Formula & Method & Remark & Result \\
\hline
CsCl-type TbZn(110)/rhombohedral Bi$_2$Se$_3$(0001) & r2SCAN+rVV10 with HSE06 band edges & this method failed a lab check: a barrier's change between two metals on one substrate; 4f levels left out & p-SBH 1.21 eV \\
Rh$_3$Pd on amorphous Al$_2$O$_3$ & r2SCAN with HSE06 band edges & a learned potential made the glass; doubtful & p-SBH 3.561 eV \\
film of amorphous Hf$_{0.5}$Sr$_{0.5}$O$_{1.29}$N$_{0.14}$ on GaN & r2SCAN with hybrid band edges & a learned potential made the glass & valence band offset (VBO, hole barrier) -0.39 eV \\
largely disordered BeRh on amorphous ZrO2 with 4.5 O/nm² between them & r2SCAN with HSE06 band edges & a learned potential made the glass; doubtful & p-SBH 3.478 eV \\
film of amorphous Ti$_{0.6}$Ta$_{0.4}$O$_{2.2}$ on GaN & r2SCAN with hybrid band edges & a learned potential made the glass & valence band offset (VBO, hole barrier) 0.989 eV \\
crystalline Zr$_3$MoC$_4$ on amorphous HfSiO$_4$ & r2SCAN with HSE06 band edges & a learned potential made the glass; doubtful & p-SBH 4.452 eV \\
film of amorphous LaYO$_3$ on GaN & r2SCAN with hybrid band edges & a learned potential made the glass & valence band offset (VBO, hole barrier) 0.582 eV \\
Re$_3$Y on amorphous HfO$_2$ & r2SCAN with HSE06 band edges & a learned potential made the glass; doubtful & p-SBH 4.368 eV \\
Be3Zr on amorphous SiO2 & r2SCAN with HSE06 band edges & a learned potential made the glass; doubtful & p-SBH 5.399 eV \\
monolayer BiOBr on Pd(111) & r2SCAN+rVV10 with HSE06 band edges & this method failed a lab check: a barrier's change between two contacts, against spectra & p-SBH 3.299 eV \\
crystalline Nb$_3$Al on amorphous HfO$_2$, interfacial oxygen 4.5 nm⁻² & r2SCAN with HSE06 band edges & a learned potential made the glass; doubtful & p-SBH 4.003 eV \\
largely disordered SrTi on amorphous Al$_2$O$_3$, interfacial oxygen 7 nm⁻² & r2SCAN with HSE06 band edges & a learned potential made the glass; doubtful & p-SBH 5.144 eV \\